DFT results

Calculations on the reaction Zn(PMe3)2* + 2 F* → Zn vacancy + ZnF2(PMe3)2(g) at a top Zn atom (originally bonded to 4 F and 1 O) on fluorinated wurtzite ZnO(10-10), with 11.9 F per nm² (1.34 nm² cell) with ωB97M-V//r²SCAN+rVV10 (remark: not checked against measurements; a state may be metastable; the surface is metastable, as it has a lower form) yield a desorption energy of the etch product of 3.70 eV. Calculations on gadolinium-doped ZrO<sub>2</sub>, monoclinic P21/c polymorph, 12.5% cation-site substitution, 3.12% of O sites vacant as compensation (clamped to the polar phase's (111) plane at +2% biaxial strain, in its own lowest orientation, one quasi-random Zr28Gd4O62 cell) with r2SCAN meta-GGA (remark: not checked against measurements) yield a mean static permittivity (at fixed strain) of 21.2, a static permittivity normal to the film (at fixed strain, with its long axis at about 55° to the film's normal, its twofold axis at about 55° to the film's normal and the normal within its obtuse angle) of 21.5, a mean optical permittivity of 4.83, a lowest principal static permittivity (at fixed strain) of 18.2, a middle principal static permittivity (at fixed strain) of 21.9 and a highest principal static permittivity (at fixed strain) of 23.5. With HSE06 hybrid DFT, we obtain for a nearest-neighbor V<sub>Si</sub>–F<sub>i</sub> pair in 4H-SiC (4H polytype, charge 0, spin 3/2, on the hexagonal site of Si, about Cs symmetry, nucleus: C with 3 Si at 1.83 to 1.84 Å, with the most spin, mean of 3 alike) (remark: a state with opposed spins is lower; not HSE06's ground state) an isotropic ¹³C hyperfine coupling a of 34.8 MHz, an axial ¹³C hyperfine coupling b (A∥ = a + 2b) of 22.2 MHz, a net spin on the atom (in its Voronoi cell) of 0.741 electrons, a net s spin on the atom (in its PAW sphere) of 0.028 electrons and a net p spin on the atom (in its PAW sphere) of 0.375 electrons. With r2SCAN meta-GGA, we obtain for an O atom (neighbours Ga at 1.85 Å (which has 4 O), Ga at 1.97 Å (5 O), In at 2.13 Å (6 O); 2.36 Å from the defect) at an O vacancy holding one H (charge +1; as H on metal; the missing O was bonded to 2 Ga and 1 Zn; nearest metals Ga at 1.9 Å, Zn at 1.9 Å, Ga at 2.4 Å, Ga at 2.4 Å and Ga at 3.4 Å) in amorphous In-Ga-Zn oxide (In:Ga:Zn = 2:1:1) (remark: not checked against measurements; a learned potential made the glass; without the cell's charged background, about 0.2 eV higher per unit of positive charge; with the core hole its sign may differ) an initial-state O 1s binding-energy shift (relative to its element's mean in the defect-free film) of 0.19 eV and an initial-state O 1s binding-energy shift (relative to the same atom without the defect) of 0.46 eV. Calculations on the gas-phase reaction MoF5 + SiH4 → MoHF4 + SiH3F with PBE0-D3(BJ) (remark: not checked against measurements) yield a reaction enthalpy at 298 K of -22.4 kJ/mol and a reaction entropy at 298 K and 1 bar of 11 J/(mol K). With transition-state theory on RPBE with PBEsol's prefactor, we obtain for a single Cu adatom on Ru(0001) with Ge in a quarter of its top layer (remark: not checked against measurements; the added element's arrangement is assumed) a rate per path of hopping in the easiest direction (25 °C) of 7.3e+07 s⁻¹, a rate per path of hopping in the easiest direction (100 °C) of 5.5e+08 s⁻¹, a rate per path of hopping in the easiest direction (250 °C) of 5.5e+09 s⁻¹ and a rate per path of hopping in the easiest direction (400 °C) of 2e+10 s⁻¹. Calculations on the gas-phase dissociative ionization e⁻ + MoO2Cl2(NMe3) → MoO2Cl2⁺ + NMe3 + 2 e⁻ with ωB97M-V//ωB97X-D3(BJ) (remark: not checked against measurements) yield a thermochemical threshold energy at 0 K of 12.56 eV. Calculations on a C atom (in C10H24N3W; bonded to N and 3 C; one of 2 alike) of the adsorbed product of the step O-H* + W(NtBu)2(NMe2)2 → O-W(NtBu)2(NMe2)* + HNMe2 on α-cristobalite SiO<sub>2</sub>(101) with 4.9 Q³ silanols/nm² (coverage 0.61 per nm²) with r²SCAN ΔSCF on r²SCAN+rVV10 geometries (remark: its lab check passed, but had no case like this; the product may have lower forms) yield a core-level C 1s binding energy (from the vacuum level of the adsorbate-free surface, calibrated to one measured line) of 291.16 eV. Calculations on bond scission in a free SiH(SiH<sub>3</sub>)<sub>2</sub> molecule to form SiH<sub>3</sub>SiH and SiH<sub>3</sub> with ωB97M-V//ωB97X-D3(BJ) (remark: not checked against measurements) yield a bond dissociation energy at 0 K of 2.46 eV. With PBE0-D3(BJ)//ωB97X-D3(BJ), we obtain for the reactant-complex minimum on the gas-phase potential energy surface for HfCl<sub>4</sub> + Si(NH<sub>2</sub>)(OSiH<sub>3</sub>)<sub>3</sub> → Hf(NH<sub>2</sub>)Cl<sub>3</sub> + SiCl(OSiH<sub>3</sub>)<sub>3</sub> (singlet; second reactant: a molecular model of an amino group on oxide; surface modeled: silicon oxynitride) (remark: not checked against measurements) an enthalpy at 298 K relative to the separated reactants of -117.3 kJ/mol. With PW6B95-D3(BJ)//ωB97X-D3(BJ), we obtain for an intermediate of the gas-phase ligand exchange Al(CH3)2Cl + AlI3 → Al(CH3)2I + AlClI2 (singlet, with both the old and the new bonds) (remark: not checked against measurements) an enthalpy at 298 K relative to the separated reactants of -123.7 kJ/mol. Calculations on an O atom (neighbours Zn at 1.98 Å (which has 4 O), In at 2.05 Å (4 O), In at 2.11 Å (5 O); 2.74 Å from the defect) at an O vacancy (charge +1; the missing O was bonded to 1 In and 2 Ga; nearest metals Ga at 1.7 Å, In at 1.8 Å, Ga at 2.5 Å, Zn at 3.4 Å and In at 3.4 Å) in a-InGaZnO<sub>4</sub> (low density, 5.53 g/cc) with LAK on r²SCAN geometries (remark: a learned potential made the glass; this form is never the stable one in HSE06) yield a net s spin on the atom (in its PAW sphere) of 0.005 electrons and a net p spin on the atom (in its PAW sphere) of 0.088 electrons. Calculations on the point defect Zr<sub>Al</sub> in alpha-Al<sub>2</sub>O<sub>3</sub> (in its lowest form at each charge) with HSE06 hybrid DFT (remark: the supercell may bias an open shell's anisotropy; not checked against measurements) yield a change in formation energy at a hydrostatic volume change of -1.5% (charge -1, Fermi level at the valence band top) of 354 meV, a change in formation energy at a hydrostatic volume change of +1.5% (charge -1, Fermi level at the valence band top) of -346 meV, a change in formation energy at -2% biaxial strain in the (001) plane (charge -1, Fermi level at the valence band top) of 775 meV, a change in formation energy at +2% biaxial strain in the (001) plane (charge -1, Fermi level at the valence band top) of -968 meV, a change in formation energy at -1% strain under uniaxial stress along [100] in the most favourable orientation (charge -1, Fermi level at the valence band top) of 130 meV and a change in formation energy at +1% strain under uniaxial stress along [100] in the most favourable orientation (charge -1, Fermi level at the valence band top) of -177 meV. Calculations on the point defect C<sub>i</sub> in monoclinic HfZrO<sub>4</sub> (P2<sub>1</sub>) (an ordered alloy, in the growth that favours it most, with chemical potentials relative to the elements of 0 eV for C) with r²SCAN with HSE06 band edges (remark: a lower state may be missing; not checked against measurements) yield a formation energy with Fermi level at valence band top (charge +3) of -2.69 eV, a formation energy with Fermi level at valence band top (charge +2) of -0.45 eV, a formation energy with Fermi level at valence band top (charge +1) of 2.73 eV, a formation energy with Fermi level at valence band top (charge 0) of 5.99 eV, a formation energy with Fermi level at valence band top (charge -1) of 9.38 eV and a formation energy with Fermi level at valence band top (charge -2) of 13.22 eV. Calculations on an antiparallel bilayer of HfS2 on H-MoTe2 in AbA CbA stacking (sites lettered from the bottom, anions in capitals, strained to a common lattice) with rev-vdW-DF2 with spin-orbit coupling (remark: not checked against measurements; rough, as the gap is nearly or fully closed) yield a valence band maximum relative to the vacuum above (at K) of -5.416 eV, a share of the valence band maximum on layer 1 from the bottom of 99 %, a share of the valence band maximum on layer 2 from the bottom of 1 %, a conduction band minimum relative to the vacuum above (at M) of -5.431 eV, a share of the conduction band minimum on layer 1 from the bottom of 4 % and a share of the conduction band minimum on layer 2 from the bottom of 96 %. With HSE06-D3(BJ)//r²SCAN+rVV10, we obtain for the reaction Cu* + 2 Cl* + 2 N2H4(g) → Cu vacancy + CuCl2(N2H4)2(g) at a top Cu atom (originally bonded to 4 Cl) on CuCl2(001) (1.67 nm² cell) (remark: not checked against measurements; a lower magnetic state may exist; its electronic state is in doubt) an overall reaction energy per atom removed of 1.14 eV. Calculations on interstitial Ni in amorphous CaMgSi<sub>2</sub>O<sub>6</sub> (charge +2, Fermi level at mid-gap, mean over cells' lowest sites) with PBEsol on r²SCAN geometries (remark: not checked against measurements; a learned potential made the glass) yield a solution energy (against bulk Ni) of 2.50 eV and a solution energy (against a free Ni atom) of -2.96 eV. Calculations on the reaction N-H* + Hf(OMe)4 → N-Hf(OMe)3* + MeOH (first ligand exchange) on β-Si<sub>3</sub>N<sub>4</sub>(0001) with 6.0 surface NH<sub>2</sub> and 6.0 surface NH species per square nanometre (1.50 nm² cell) with r²SCAN+rVV10 yield a Bader charge of the reacting H atom at the transition state of 0.56 e, a Bader charge of the reacting Hf atom at the transition state of 2.64 e and a Bader charge of the reacting O atom at the transition state of -1.23 e. Calculations on the hcp Ru(0001) / 4 atomic planes of Mo2N (fcc metal with ordered N in half of its octahedral holes)(001) / hcp Ru(0001) junction (listed from the bottom up, matched at 17:6:17 surface cells, strained by up to 2.3%, each crystal's close-packed rows turned from the last one's by 4° then 4°) with r2SCAN meta-GGA (remark: an idealized interface) yield an interlayer spacing (between the lower Ru and the Mo2N) of 2.30 Å, a shortest Ru-N distance (between the lower Ru and the Mo2N) of 2.13 Å and a shortest Ru-Mo distance (between the lower Ru and the Mo2N) of 2.47 Å. Calculations on dissociative electron attachment to gas-phase SnCl<sub>2</sub>Br<sub>2</sub> yielding Cl⁻ and SnClBr<sub>2</sub> with ωB97M-V//ωB97X-D3(BJ) (remark: not checked against measurements) yield a thermochemical threshold energy at 0 K of -0.08 eV. With HSE06 hybrid DFT, we obtain for an O vacancy near the interface of amorphous HfO2 on amorphous InGaZn4O7 (0.6 Å into the amorphous InGaZn4O7 from interface 1, at a site bonded to 1 Ga + 1 Hf + 1 Zn) (remark: one site in one model; one charge is only metastable; the glass itself may hold the carrier; a nearby site is lower; a lower state of another sort isn't counted; includes a wider rearrangement of the stack; not converged with the cell's size; a lower structure may be missing; this method missed its lab check; includes rebonding) a mass-weighted displacement ΔQ between the charge states (+2/0) of 31.7 amu^½ Å. With HSE06-D3(BJ)//r²SCAN+rVV10, we obtain for the reaction Hf* + 4 F* + 2 HI(g) → Hf vacancy + HfF2I2(g) + 2 HF(g) at a top Hf atom (originally bonded to 6 F) on HfF<sub>4</sub> in the amorphous phase (1.39 nm² cell) (remark: r2SCAN+rVV10 missed its lab check on which materials etch; one site of one small amorphous model) an overall reaction energy per atom removed of 3.17 eV. Calculations on a vacuum-separated HfO<sub>2</sub> (111) slab containing 2 cation planes and constructed from the nonpolar orthorhombic structure (space group Pbcn) (indexed on a 4.9 × 5.7 × 5.2 Å cell, bare) with PBEsol on r²SCAN+rVV10 geometries (remark: not checked against measurements) yield a surface energy (mean of both faces) of 1.35 J/m2, an energy relative to the bulk monoclinic (P21/c) phase of 1143.3 meV per cation, an energy of the crystal that it was cut from relative to the bulk monoclinic (P21/c) phase of 133.1 meV per cation and a magnitude of the difference between its faces' vacuum levels of 0.00 eV. With RPBE//rev-vdW-DF2, we obtain for the reaction Mo(N(CH3)2)* + O* → Mo(CH3NCH2)* + OH* on Mo(321) an activation barrier from the separately adsorbed reactants of 1.46 eV.